Formula, Space group, Case, Functional, Remark, Surface energy [J/m²], experimental value
Hf4CN2, #139, "(100) slab, t_film = 8.9 Å", DFT (LDA), -, 1.96, -
RuO2, #136, "(100) slab, t_film = 11.2 Å", DFT-PBE, doubtful: it includes the strain energy of another functional's geometry, 1.33, -
AgTlTe, #62, "(010) slab, t_film = 9.9 Å", DFT-r2SCAN, doubtful: it includes the strain energy of another functional's geometry, 0.28, -
NiIn2, I4/mcm, "(101) surface, 10.5 Å film", PET-OMat-S (machine-learned potential), -, 0.64, -
InAl4P5, #160, "(11-20) slab, t_film = 3.9 Å", PET-OMat-S (machine-learned potential), -, 0.63, -
Si2P2O, #36, "(010) slab, t_film = 12.7 Å", SevenNet-0 (machine-learned potential), -, 0.51, -
GaAlNAs, #156, "(11-20) slab, t_film = 7.2 Å", DFT-PBE, -, 0.08, -
CaSn, #63, "(010) slab, t_film = 5.6 Å", DFT-PBEsol, doubtful: it includes the strain energy of another functional's geometry, 0.46, -
B2 CoAl, Pm-3m, "(110) surface, 5.9 Å film", EAM (force field), -, 2.83, -
alpha-quartz SiO2, -, "(10-10) slab, t_film = 11.6 Å", Tersoff (force field), -, 2.52, "surface energy 1.03 J/m² (quartz, single crystal, (10-10) face, fracture surface energy)"
CoNiGeSi, #26, "(010) slab, t_film = 17.7 Å", MACE-MPA-0 (machine-learned potential), -, 1.97, -
TaNbAsP, #44, "(100) slab, t_film = 6.7 Å", DFT-PBE, doubtful: it includes the strain energy of another functional's geometry, 2.34, -
Ag2CuAl2, #71, "(010) slab, t_film = 5.9 Å", DFT-r2SCAN, doubtful: it includes the strain energy of another functional's geometry, 1.24, -
Mn2Fe3, #69, "(001) slab, t_film = 9.9 Å", DFT-r2SCAN, doubtful: it includes the strain energy of another functional's geometry, 2.73, -
TaP2, #12, "(100) slab, t_film = 11.6 Å", DFT (LDA), doubtful: it includes the strain energy of another functional's geometry, 2.86, -
HfNi2Sb, P63/mmc, "(10-10) surface, 3.6 Å film", DFT-r2SCAN, -, 2.33, -